DFT results

Calculations on the oxygen vacancy near the interface between nitrided SiO2 and the polar faces of 4H-SiC (0.4 Å into the amorphous SiO2 from interface 1, the Si face, (0001), of 4H-SiC against nitrided SiO2, total charge +1, reaction: Si-H-Si → Si-Si + H on a nearby anion) with HISS + transition-state theory with a kT/h prefactor (remark: one path at one site in one model; not checked against measurements) yield a log10 of the zero-point-corrected forward rate per second (at 125 °C) of -12.0, a log10 of the zero-point-corrected forward rate per second (at 400 °C) of -1.6, a log10 of the zero-point-corrected reverse rate per second (at 125 °C) of -2.7 and a log10 of the zero-point-corrected reverse rate per second (at 400 °C) of 3.9.

With r2SCAN + transition-state theory with a kT/h prefactor, we obtain for an O vacancy near the interface of Al-doped HfO2/SiO2 on Si(001) (0.8 Å into the amorphous SiO2 from interface 2, the first interface of SiO2 with HfO2, total charge 0, reaction: Si-Si + H2 → Si-H + H-Si) (remark: one path at one site in one model; may include a change elsewhere in the stack; not checked against measurements) a log10 of the zero-point-corrected forward rate per second (at 125 °C) of -20.8, a log10 of the zero-point-corrected forward rate per second (at 400 °C) of -6.8, a log10 of the zero-point-corrected reverse rate per second (at 125 °C) of -21.8 and a log10 of the zero-point-corrected reverse rate per second (at 400 °C) of -7.4.

Calculations on an O vacancy near the interface of SiO2 on Si(001) (0.0 Å into the Si from interface 1, total charge 0, reaction: Si-Si + NH3 → Si-NH2 + H-Si) with r2SCAN+rVV10 + transition-state theory with a kT/h prefactor (remark: one path at one site in one model; the bonds that change differ from those named; may include a change elsewhere in the stack; more than one step, with one saddle converged; not checked against measurements) yield a log10 of the zero-point-corrected forward rate per second (at 125 °C) of -10.1, a log10 of the zero-point-corrected forward rate per second (at 400 °C) of -0.5, a log10 of the zero-point-corrected reverse rate per second (at 125 °C) of -4.2 and a log10 of the zero-point-corrected reverse rate per second (at 400 °C) of 3.0.

Calculations on a trivalent silicon center bonded to one Si and two O atoms near the interface in SiO2-covered Si0.75Ge0.25(110) strained to match Si (1.4 Å into the amorphous SiO2 from interface 1, total charge 0, reaction: Si-F + H2O → Si-OH + HF) with RPBE + transition-state theory with a kT/h prefactor (remark: one path at one site in one model; an end point may not be fully relaxed; more than one step, with one saddle converged; the reactants have a lower arrangement; not checked against measurements) yield a log10 of the zero-point-corrected forward rate per second (at 125 °C) of 8.1 and a log10 of the zero-point-corrected forward rate per second (at 400 °C) of 10.3.